Computed values

Crystal	System	Method	Remark	Result
interstitial hydrogen near the 4H-SiC(1-100)/SiO₂ interface	1.8 Å from interface 1 in a-SiO₂, bonded to 1 O for q = +1 and to 1 O for q = -1	HSE06 hybrid DFT	one site in one model; the H stays a proton, with its electrons on the stack's own atoms	total spin magnetisation in charge state 0 1 Bohr magnetons; shortest bond length of the H atom, to O, charge state 0 0.963 Å; atomic charge of H in the intrinsic atomic orbital basis, charge state 0 0.39 e; largest Hirshfeld-projected spin on any one atom, an C atom, charge state 0 0.56 Bohr magnetons
near-interfacial V_O defect with one Cl atom added, a-SiO₂ on a-InGaZnO₄, model #2	at a depth of 0.5 Å in amorphous InGaZnO₄ from interface 1	HSE06 hybrid DFT	one site in one model	total spin magnetisation in charge state +1 0.00 Bohr magnetons; shortest bond length of the Cl atom, to Si, charge state +1 2.129 Å; atomic charge of Cl in the intrinsic atomic orbital basis, charge state +1 -0.31 e